Calculated properties

Within r2SCAN meta-GGA, Pt2As2O7 (space group Fd-3m) is found to have an elastic modulus c11 of 343 GPa, an elastic modulus c12 of 141 GPa and an elastic modulus c44 of 101 GPa.
Within r2SCAN meta-GGA, CaSn3 (space group Pm-3m) is found to have a Ca 3d PDOS at EF (states/eV/Ca atom) of 0.19, a Sn 5s PDOS at EF (states/eV/Sn atom) of 0.025 and a Sn 5p PDOS at EF (states/eV/Sn atom) of 0.21.
Within r2SCAN meta-GGA, Ti2Mo2C3 (space group C2/m) is found to have a ρλ product along the least favorable axis of 22.7 ×10⁻¹⁶ Ω m².
Within r2SCAN meta-GGA, Ca4HgSn2 (space group R-3m) is found to have an atomic volume of 31.3 Å³ per atom.
H2S (space group Pbcm) was studied in r2SCAN+rVV10, where its theoretical E_gap equals 4.79 eV.
Sr2Ir4SnAs3 (space group P-4m2) was studied in r2SCAN meta-GGA, where its D(EF) with spin-orbit interaction equals 0.36 per eV per atom.
Within r2SCAN meta-GGA, Rb2U3OsO12 (space group C2/m) is found to have a formation energy from the elements of -2.73 eV per atom.
C20H15I2NO (space group P-1) was studied in r2SCAN+rVV10, where its Bader volume averaged over C sites equals 10.9 Å³, its Bader volume averaged over H sites equals 7.0 Å³, its Bader volume averaged over O sites equals 16.7 Å³, its Bader volume averaged over N sites equals 10.6 Å³ and its Bader volume averaged over I sites equals 45.9 Å³.
Within HSE06 hybrid DFT, BaPdScSe3 (space group Pnma) is found to have a theoretical E_gap of 0.00 eV.
Within r2SCAN meta-GGA, IrSi3As2 (space group P1) is found to have a Bader volume averaged over Ir sites of 22.5 Å³, a Bader volume averaged over Si sites of 13.1 Å³ and a Bader volume averaged over As sites of 23.3 Å³.
Ta2MoSe4S2 (space group P3m1) was studied in r2SCAN+rVV10, where its D(EF) with spin-orbit interaction equals 0.32 per eV per atom.
Within r2SCAN shifted to the HSE06 gap, K2BaS12O12 (space group P2/c) is found to have a refractive index along a* (λ = 589 nm) of 1.80, a refractive index along the b axis at 589 nm of 1.80 and a c-axis refractive index at 589 nm of 1.96.
Within r2SCAN+rVV10, KGe3As3 (space group Pnma) is found to have a theoretical direct band gap of 1.04 eV.
Cs2HgWCl6 (space group R-3m) was studied in HSE06 hybrid DFT, where its theoretical E_gap equals 1.52 eV.
Rb2Tl2PtO6 (space group C2/m) was studied in r2SCAN meta-GGA, where its Bader volume averaged over Rb sites equals 24.3 Å³, its Bader volume averaged over Tl sites equals 17.3 Å³, its Bader volume averaged over Pt sites equals 12.7 Å³ and its Bader volume averaged over O sites equals 14.2 Å³.
Sr2ScSnO6 (space group Fm-3m) was studied in r2SCAN meta-GGA, where its Sr 4d PDOS at EF (states/eV/Sr atom) equals 0.038, its Sc 3d PDOS at EF (states/eV/Sc atom) equals 0.014, its Sn 5s PDOS at EF (states/eV/Sn atom) equals 0.00, its Sn 5p PDOS at EF (states/eV/Sn atom) equals 0.010 and its O 2p PDOS at EF (states/eV/O atom) equals 0.69.
Within r2SCAN meta-GGA, Hf6PdTe2 (space group P-62m) is found to have a reflectance at 450 nm of 49 %, a reflectance at 550 nm of 51 %, a reflectance at 633 nm of 56 % and a reflectance at 650 nm of 58 %.
CaEuNBr (space group R3m) was studied in r2SCAN meta-GGA, where its formation energy from the elements equals -1.62 eV per atom.
Mg2Pd5Ag (space group I4/mmm) was studied in r2SCAN meta-GGA, where its elastic modulus c11 equals 190 GPa, its elastic modulus c12 equals 81.4 GPa, its elastic modulus c13 equals 127 GPa, its elastic modulus c33 equals 158 GPa, its elastic modulus c44 equals 71.8 GPa and its elastic modulus c66 equals 34.7 GPa.
Within r2SCAN+U, Pb2V3O9 (space group Cc) is found to have a mean Bader charge on lead atoms of 1.53 e, a mean Bader charge on vanadium atoms of 2.25 e and a mean Bader charge on oxygen atoms of -1.09 e.
Within r2SCAN meta-GGA, Pt6CuZn10 (space group P-31m) is found to have an atomic volume of 14.5 Å³ per atom.
Within r2SCAN meta-GGA, Ca2MgPt3Si4 (space group P-4m2) is found to have a DOS(EF) of 0.39 per eV per atom.
Within r2SCAN+rVV10, C12H18O5 (space group Pc) is found to have an effective mass of electrons of 8.20 mₑ.
LiCrSi2O6 (space group P21/c) was studied in r2SCAN+U, where its main component Vzz of the EFG tensor at Li equals -0.117 ×10²¹ V/m², its asymmetry parameter η of the Li EFG tensor equals 0.46, its modulus of the lithium nuclear quadrupole coupling e²Qq/h equals 0.113 MHz, its highest pure quadrupole resonance frequency of lithium equals 0.059 MHz, its main component Vzz of the EFG tensor at Cr equals 1.04 ×10²¹ V/m² and its asymmetry parameter η of the Cr EFG tensor equals 0.20.